Calculations on a freestanding 1.19-nm-thick (101)-oriented thin film of MoSi2 (I4/mmm) (12 atomic layers, both faces Si-terminated and cut 0.99 Å above the next Mo layer, with 7.4 N atoms/nm² adsorbed in an ordered layer on the top face) with r²SCAN (remark: partly reconstructed from the ideal cut) yield a perpendicular offset Δz of N above the highest-lying atom of the film of 0.38 angstrom, a d_min(N_ads–Si) of 1.78 angstrom and a d_min(N_ads–Mo) of 2.08 angstrom. Calculations on Ga on Mg's site next to Li on Mg's site in MgO (Fm-3m) (charge 0, atom: Li with 6 O at 2.12 to 2.19 Å, part of the defect) with HSE06 ΔSCF on r²SCAN geometries (remark: such values missed their lab check, which had only other elements) yield a Li 1s core-level binding energy shift relative to substitutional Li on the Mg site in charge state -1 of 0.40 eV. With HSE06, we obtain for the (Na_Zn–Ag_Zn) defect complex in ZnO (in its lowest form at each charge) (remark: it may have changed its form; not checked against measurements) a formation enthalpy change of the defect in charge state -1 with +2% equibiaxial strain in the (001) plane, Fermi energy at the valence-band edge of -335 meV. With r²SCAN ΔSCF on r²SCAN+rVV10 geometries, we obtain for an F atom (bonded to S; F-S 1.69 Å; one of 2 alike) of intact adsorbed SF4 on clean (111) surface of copper (coverage 1.14 per nm²) (remark: not checked against measurements) a ΔE_B(F 1s) + Φ(adsorbate-free surface), relative to gaseous SF4 F bonded to S at 1.66 Å of -2.94 eV, an initial-state part of the F 1s shift (relative to F bonded to S in gaseous SF4, F-S 1.66 Å, after adding the adsorbate-free surface's work function) of 0.28 eV and a final-state (screening) part of the F 1s shift (relative to F bonded to S in gaseous SF4, F-S 1.66 Å, after adding the adsorbate-free surface's work function) of -3.22 eV. With HSE06, we obtain for interstitial carbon close to the interface of nitridated SiO2 on the polar faces of 4H-SiC (5.4 Å into the 4H-SiC from interface 2, the C face, (000-1), of 4H-SiC against nitrided SiO2, bonded to 1 C + 2 Si at charge +2, bonded to 4 Si at charge -2) (remark: one site in one model; this method missed its lab check) a vertical (+1 → 0) level relative to the valence band maximum of 4H-SiC of 2.02 eV, an ionic relaxation energy in charge state 0 after a vertical transition from charge state +1 of 0.53 eV, a vertical (0 → +1) level relative to the valence band maximum of 4H-SiC of 1.01 eV, an ionic relaxation energy in charge state +1 after a vertical transition from charge state 0 of 0.48 eV and a ΔQ between the relaxed geometries of charge states +1 and 0 of 1.2 amu^½ Å. Calculations on O_i near the a-Al2O3/a-SiO2 interface (4.7 Å into the amorphous Al2O3 from interface 1, bonded to 2 Al + 1 O at charge +1, bonded to 3 Al at charge -2) with HSE06 (remark: one site in one model; its depth differs with its charge; this method missed its lab check) yield an a_iso (17O, atom with the most spin, q = +1) of -41.5 MHz. Calculations on I migration by the interstitial mechanism in TiSi2 (Fddd) (at rest I takes a site of Si and pushes that atom out, at the highest saddle for diffusion in three dimensions, I next to 4 Si and 5 Ti, host Si displaced off the lattice sites) with r²SCAN yield a q_Bader(I) of -0.76 e and a Bader atomic volume of iodine of 22.7 Å3. With PBEsol with a finer k-mesh on r²SCAN+rVV10 geometries, we obtain for a short-circuited Ir(111)/Hf0.5Zr0.5O2(111)/Ir(111) capacitor with the film in the ferroelectric Pca2_1 phase (6 cation planes thick, ordered alloy, fcc Ir strained to fit the film, abrupt single-domain model, polarization counted from cubic fluorite, with 1/2 H added for each outermost cation at its top interface, at the bottom electrode) (remark: the same calculation in r2SCAN+rVV10 missed its lab check; includes any change in the interface's bonding) an electron barrier with polarization pointing away from the electrode minus that with it pointing toward the electrode of -0.15 eV.